Relaxed structures from a DFT study of SiH2I2 adsorbed on Si-terminated IrSi(011) (axes b < a < c) precovered with 8.3 I per nm²

They can include metastable forms and reference structures, such as a clean host or a free molecule. Learned potentials proposed many of the starting structures, and made any amorphous part.

A slab (H2I15Ir48Si49), relaxed in rev-vdW-DF2 with the first 48 atoms held:
114
Lattice="13.176 0 0 -5.5698 11.9409 0 0 0 27.5" pbc="T T F"
Si 6.923 2.416 6
Si -0.296 2.818 6
Si 2.237 5.401 6
Si 8.194 5.803 6
Si -2.449 8.386 6
Si 3.507 8.788 6
Si 6.04 11.371 6
Si -1.179 11.774 6
Ir 0.398 0.6 6.788
Ir 4.62 2.107 6.788
Ir 8.888 3.585 6.788
Ir -0.066 5.092 6.788
Ir 4.201 6.571 6.788
Ir 8.423 8.078 6.788
Ir -0.485 9.556 6.788
Ir 3.737 11.063 6.788
Ir 6.696 0.194 7.05
Ir 10.963 1.672 7.05
Ir 2.009 3.179 7.05
Ir 6.277 4.657 7.05
Ir -2.677 6.164 7.05
Ir 1.59 7.643 7.05
Ir 5.812 9.15 7.05
Ir -3.096 10.628 7.05
Si 2.703 0.961 7.837
Si 8.66 1.364 7.837
Si 11.193 3.947 7.837
Si 3.973 4.349 7.837
Si 6.506 6.932 7.837
Si -0.713 7.334 7.837
Si 1.82 9.917 7.837
Si 7.777 10.319 7.837
Si 12.434 0.724 8.916
Si 5.215 1.126 8.916
Si 7.747 3.709 8.916
Si 0.528 4.111 8.916
Si 3.061 6.694 8.916
Si 9.018 7.096 8.916
Si -1.625 9.68 8.916
Si 4.331 10.082 8.916
Ir 10.131 0.415 9.704
Ir 1.222 1.894 9.704
Ir 5.444 3.401 9.704
Ir 9.712 4.879 9.704
Ir 0.758 6.386 9.704
Ir 5.025 7.864 9.704
Ir -3.929 9.371 9.704
Ir 0.339 10.849 9.704
Ir 3.305 0.005 9.949
Ir -1.36 3.002 9.921
Ir 2.843 4.485 9.945
Ir 2.437 8.943 9.923
Ir 6.634 10.459 9.913
Ir 7.545 1.538 10.014
Ir 7.134 5.994 10.043
Ir -1.827 7.494 10.003
Si 9.563 2.646 10.744
Si -1.158 5.276 10.742
Si 3.514 2.272 10.79
Si 4.828 5.635 10.785
Si 7.256 8.301 10.77
Si 0.198 8.601 10.762
Si 2.655 11.231 10.755
Si -4.581 11.632 10.761
Si -3.27 8.408 11.792
Si -0.765 11.109 11.787
Si 0.103 2.053 11.851
Si 6.06 2.536 11.861
Si 8.631 5.027 11.857
Si 1.418 5.522 11.864
Si 3.984 8.108 11.88
Si 5.198 11.432 11.869
Ir 10.97 1.778 12.53
Ir -3.038 10.753 12.549
Ir 6.787 0.312 12.597
Ir 2.094 3.283 12.563
Ir 6.312 4.774 12.705
Ir -2.597 6.211 12.656
Ir 1.651 7.77 12.675
Ir 5.936 9.278 12.698
Ir 8.386 2.801 12.836
Ir -0.548 4.306 12.803
Ir 3.708 5.864 12.806
Ir 7.95 7.276 12.811
Ir -0.996 8.795 12.811
Ir 3.275 10.303 12.805
Ir 7.537 11.834 12.847
Ir 4.137 1.371 12.928
Si 0.927 10.017 13.449
Si 8.244 9.552 13.451
Si 9.159 0.599 13.661
Si 1.873 0.958 13.735
Si 4.282 3.66 13.688
Si 10.444 3.823 13.712
Si -0.296 6.612 13.659
Si 5.641 7.026 13.679
I 0.734 3.493 14.956
I 7.144 3.63 15.046
I 9.238 6.486 15.023
I -2.415 9.633 14.989
I 5.581 0.342 15.059
I 2.51 8.862 15.215
I 6.627 10.517 15.257
I 9.14 0.304 16.211
I -0.269 6.754 16.24
I 5.665 7.136 16.241
I 10.647 3.599 16.312
I 3.942 3.848 16.25
I 1.922 0.588 16.4
I 0.086 10.498 18.552
H 3.954 1.306 18.813
I 6.997 2.394 19.046
Si 5.184 0.796 19.471
H 5.028 0.652 20.941

A slab (H2I15Ir48Si49), relaxed in rev-vdW-DF2 with the first 48 atoms held:
114
Lattice="13.176 0 0 -5.5698 11.9409 0 0 0 27.5" pbc="T T F"
Si 6.923 2.416 6
Si -0.296 2.818 6
Si 2.237 5.401 6
Si 8.194 5.803 6
Si -2.449 8.386 6
Si 3.507 8.788 6
Si 6.04 11.371 6
Si -1.179 11.774 6
Ir 0.398 0.6 6.788
Ir 4.62 2.107 6.788
Ir 8.888 3.585 6.788
Ir -0.066 5.092 6.788
Ir 4.201 6.571 6.788
Ir 8.423 8.078 6.788
Ir -0.485 9.556 6.788
Ir 3.737 11.063 6.788
Ir 6.696 0.194 7.05
Ir 10.963 1.672 7.05
Ir 2.009 3.179 7.05
Ir 6.277 4.657 7.05
Ir -2.677 6.164 7.05
Ir 1.59 7.643 7.05
Ir 5.812 9.15 7.05
Ir -3.096 10.628 7.05
Si 2.703 0.961 7.837
Si 8.66 1.364 7.837
Si 11.193 3.947 7.837
Si 3.973 4.349 7.837
Si 6.506 6.932 7.837
Si -0.713 7.334 7.837
Si 1.82 9.917 7.837
Si 7.777 10.319 7.837
Si 12.434 0.724 8.916
Si 5.215 1.126 8.916
Si 7.747 3.709 8.916
Si 0.528 4.111 8.916
Si 3.061 6.694 8.916
Si 9.018 7.096 8.916
Si -1.625 9.68 8.916
Si 4.331 10.082 8.916
Ir 10.131 0.415 9.704
Ir 1.222 1.894 9.704
Ir 5.444 3.401 9.704
Ir 9.712 4.879 9.704
Ir 0.758 6.386 9.704
Ir 5.025 7.864 9.704
Ir -3.929 9.371 9.704
Ir 0.339 10.849 9.704
Ir 3.308 0.006 9.943
Ir -1.352 3.016 9.939
Ir 2.841 4.48 9.949
Ir 2.435 8.943 9.928
Ir 6.633 10.458 9.916
Ir 7.545 1.536 10.016
Ir 7.134 5.992 10.046
Ir -1.827 7.493 9.994
Si 9.567 2.645 10.741
Si -4.577 11.637 10.742
Si 3.512 2.273 10.795
Si -1.157 5.285 10.751
Si 4.831 5.628 10.789
Si 7.266 8.296 10.76
Si 0.193 8.602 10.771
Si 2.651 11.229 10.763
Si -3.265 8.41 11.788
Si -0.755 11.114 11.787
Si 0.123 2.061 11.874
Si 6.073 2.534 11.859
Si 8.645 5.025 11.858
Si 1.429 5.521 11.856
Si 3.969 8.091 11.881
Si 5.19 11.416 11.865
Ir 10.978 1.76 12.523
Ir -3.041 10.767 12.527
Ir 6.806 0.315 12.609
Ir 2.111 3.282 12.632
Ir -2.579 6.224 12.648
Ir 6.329 4.769 12.715
Ir 1.64 7.761 12.696
Ir 5.929 9.256 12.679
Ir 8.409 2.802 12.836
Ir -0.536 4.283 12.794
Ir 3.714 5.852 12.811
Ir 7.954 7.269 12.804
Ir -0.997 8.827 12.811
Ir 3.274 10.291 12.811
Ir 7.524 11.814 12.812
Ir 4.159 1.36 12.911
Si 8.246 9.551 13.439
Si 0.924 10.027 13.465
Si 9.162 0.591 13.668
Si 1.862 0.979 13.676
Si 4.328 3.64 13.687
Si 10.475 3.794 13.726
Si -0.314 6.639 13.66
Si 5.643 7.016 13.675
I 0.982 3.966 14.983
I 9.244 6.478 15.009
I -2.485 9.667 14.987
I 5.584 0.318 15.08
I 7.186 3.627 15.051
I 2.506 8.835 15.213
I 6.562 10.473 15.216
I 9.128 0.306 16.232
I 5.655 7.09 16.234
I 1.685 0.739 16.269
I 10.735 3.571 16.283
I 4.072 3.682 16.303
I -0.439 6.923 16.276
H 2.646 6.339 17.404
Si 2.463 6.602 18.852
I 2.294 9.037 19.175
H 1.238 5.973 19.409
I 4.409 5.68 20.034

A slab (H2I15Ir48Si49), relaxed in rev-vdW-DF2 with the first 48 atoms held:
114
Lattice="13.176 0 0 -5.5698 11.9409 0 0 0 27.5" pbc="T T F"
Si 6.923 2.416 6
Si -0.296 2.818 6
Si 2.237 5.401 6
Si 8.194 5.803 6
Si -2.449 8.386 6
Si 3.507 8.788 6
Si 6.04 11.371 6
Si -1.179 11.774 6
Ir 0.398 0.6 6.788
Ir 4.62 2.107 6.788
Ir 8.888 3.585 6.788
Ir -0.066 5.092 6.788
Ir 4.201 6.571 6.788
Ir 8.423 8.078 6.788
Ir -0.485 9.556 6.788
Ir 3.737 11.063 6.788
Ir 6.696 0.194 7.05
Ir 10.963 1.672 7.05
Ir 2.009 3.179 7.05
Ir 6.277 4.657 7.05
Ir -2.677 6.164 7.05
Ir 1.59 7.643 7.05
Ir 5.812 9.15 7.05
Ir -3.096 10.628 7.05
Si 2.703 0.961 7.837
Si 8.66 1.364 7.837
Si 11.193 3.947 7.837
Si 3.973 4.349 7.837
Si 6.506 6.932 7.837
Si -0.713 7.334 7.837
Si 1.82 9.917 7.837
Si 7.777 10.319 7.837
Si 12.434 0.724 8.916
Si 5.215 1.126 8.916
Si 7.747 3.709 8.916
Si 0.528 4.111 8.916
Si 3.061 6.694 8.916
Si 9.018 7.096 8.916
Si -1.625 9.68 8.916
Si 4.331 10.082 8.916
Ir 10.131 0.415 9.704
Ir 1.222 1.894 9.704
Ir 5.444 3.401 9.704
Ir 9.712 4.879 9.704
Ir 0.758 6.386 9.704
Ir 5.025 7.864 9.704
Ir -3.929 9.371 9.704
Ir 0.339 10.849 9.704
Ir 3.305 0.004 9.942
Ir -1.359 3.004 9.925
Ir 2.843 4.484 9.944
Ir 2.438 8.944 9.924
Ir 6.633 10.458 9.914
Ir 7.544 1.537 10.023
Ir 7.132 5.993 10.041
Ir -1.826 7.495 9.999
Si 9.565 2.644 10.746
Si -1.157 5.278 10.735
Si 3.515 2.269 10.79
Si 4.827 5.636 10.786
Si 7.255 8.3 10.771
Si 0.197 8.603 10.759
Si 2.654 11.23 10.764
Si -4.582 11.633 10.757
Si -3.272 8.406 11.789
Si -0.761 11.114 11.786
Si 0.101 2.047 11.852
Si 6.058 2.535 11.863
Si 8.624 5.025 11.854
Si 1.42 5.519 11.862
Si 3.986 8.111 11.881
Si 5.196 11.429 11.871
Ir 10.967 1.772 12.534
Ir -3.036 10.756 12.531
Ir 6.786 0.311 12.617
Ir 2.093 3.282 12.56
Ir -2.599 6.207 12.637
Ir 6.311 4.777 12.706
Ir 1.651 7.769 12.669
Ir 5.938 9.278 12.704
Ir 8.382 2.798 12.834
Ir -0.551 4.297 12.792
Ir 3.708 5.866 12.808
Ir 7.952 7.278 12.813
Ir -0.998 8.793 12.806
Ir 3.277 10.304 12.815
Ir 7.538 11.829 12.847
Ir 4.137 1.373 12.929
Si 0.924 10.012 13.448
Si 8.249 9.553 13.456
Si -0.3 6.607 13.644
Si 9.156 0.6 13.674
Si 1.874 0.955 13.735
Si 4.28 3.662 13.69
Si 10.444 3.82 13.71
Si 5.642 7.029 13.68
I 0.733 3.494 14.947
I 7.148 3.634 15.045
I 9.256 6.481 15.011
I -2.436 9.633 14.971
I 5.56 0.34 15.073
I 2.501 8.861 15.218
I 6.622 10.53 15.261
I 9.116 0.316 16.243
I -0.27 6.746 16.219
I 5.67 7.142 16.246
I 10.656 3.597 16.305
I 3.94 3.855 16.251
I 1.927 0.593 16.388
I 9.045 8.703 18.487
I -0.392 10.369 18.596
H -1.314 7.351 19.349
Si -1.915 8.694 19.553
H -2.098 9.013 20.992

A slab (H2I15Ir48Si49), relaxed in rev-vdW-DF2 with the first 48 atoms held:
114
Lattice="13.176 0 0 -5.5698 11.9409 0 0 0 27.5" pbc="T T F"
Si 6.923 2.416 6
Si -0.296 2.818 6
Si 2.237 5.401 6
Si 8.194 5.803 6
Si -2.449 8.386 6
Si 3.507 8.788 6
Si 6.04 11.371 6
Si -1.179 11.774 6
Ir 0.398 0.6 6.788
Ir 4.62 2.107 6.788
Ir 8.888 3.585 6.788
Ir -0.066 5.092 6.788
Ir 4.201 6.571 6.788
Ir 8.423 8.078 6.788
Ir -0.485 9.556 6.788
Ir 3.737 11.063 6.788
Ir 6.696 0.194 7.05
Ir 10.963 1.672 7.05
Ir 2.009 3.179 7.05
Ir 6.277 4.657 7.05
Ir -2.677 6.164 7.05
Ir 1.59 7.643 7.05
Ir 5.812 9.15 7.05
Ir -3.096 10.628 7.05
Si 2.703 0.961 7.837
Si 8.66 1.364 7.837
Si 11.193 3.947 7.837
Si 3.973 4.349 7.837
Si 6.506 6.932 7.837
Si -0.713 7.334 7.837
Si 1.82 9.917 7.837
Si 7.777 10.319 7.837
Si 12.434 0.724 8.916
Si 5.215 1.126 8.916
Si 7.747 3.709 8.916
Si 0.528 4.111 8.916
Si 3.061 6.694 8.916
Si 9.018 7.096 8.916
Si -1.625 9.68 8.916
Si 4.331 10.082 8.916
Ir 10.131 0.415 9.704
Ir 1.222 1.894 9.704
Ir 5.444 3.401 9.704
Ir 9.712 4.879 9.704
Ir 0.758 6.386 9.704
Ir 5.025 7.864 9.704
Ir -3.929 9.371 9.704
Ir 0.339 10.849 9.704
Ir 3.305 0.005 9.948
Ir -1.36 3.003 9.922
Ir 2.843 4.484 9.945
Ir 2.438 8.943 9.923
Ir 6.634 10.459 9.913
Ir 7.545 1.538 10.016
Ir 7.134 5.994 10.043
Ir -1.826 7.494 10.004
Si 9.564 2.646 10.744
Si -1.159 5.276 10.742
Si 3.514 2.272 10.79
Si 4.828 5.636 10.785
Si 7.256 8.301 10.77
Si 0.198 8.601 10.762
Si 2.655 11.231 10.756
Si -4.581 11.633 10.761
Si -3.27 8.408 11.793
Si -0.764 11.11 11.787
Si 0.103 2.053 11.852
Si 6.06 2.537 11.861
Si 8.631 5.028 11.857
Si 1.419 5.522 11.864
Si 3.985 8.109 11.88
Si 5.198 11.432 11.869
Ir 10.971 1.779 12.53
Ir -3.038 10.755 12.549
Ir 6.787 0.312 12.599
Ir 2.094 3.284 12.563
Ir 6.313 4.776 12.705
Ir -2.597 6.212 12.657
Ir 1.651 7.771 12.674
Ir 5.937 9.279 12.699
Ir 8.386 2.801 12.835
Ir -0.547 4.306 12.803
Ir 3.708 5.864 12.807
Ir 7.95 7.277 12.811
Ir -0.996 8.795 12.811
Ir 3.276 10.304 12.805
Ir 7.537 11.834 12.847
Ir 4.137 1.372 12.929
Si 0.928 10.017 13.448
Si 8.245 9.553 13.451
Si 9.159 0.599 13.662
Si 1.873 0.959 13.735
Si 4.283 3.662 13.688
Si 10.444 3.824 13.712
Si -0.296 6.612 13.658
Si 5.641 7.027 13.679
I 0.736 3.497 14.956
I 7.144 3.63 15.045
I 9.238 6.487 15.024
I -2.416 9.634 14.988
I 5.58 0.343 15.06
I 2.509 8.863 15.215
I 6.627 10.518 15.257
I 9.14 0.305 16.211
I -0.27 6.756 16.24
I 5.665 7.137 16.241
I 10.647 3.6 16.311
I 3.943 3.85 16.251
I 1.92 0.591 16.399
I 0.092 10.517 18.559
H 3.968 1.333 18.783
I 7.014 2.41 19.046
Si 5.189 0.822 19.458
H 5.014 0.688 20.927
